rutile (titanium(IV) oxide), Ti-site Al, charge +1, spin 1, about Cs symmetry, nucleus: Ti with 6 O at 1.84 to 2.15 Å, 2.15 Å from the atom with the most spin, mean of 2 alike
functional: PBEsol on HSE06 geometries
isotropic ⁴⁷Ti hyperfine coupling a: 1.08 MHz
axial ⁴⁷Ti hyperfine coupling b (A∥ = a + 2b): -0.08 MHz
quadrupole coupling eQVzz/h of ⁴⁷Ti: -11.3 MHz
net spin on the atom (in its Voronoi cell): -0.021 electrons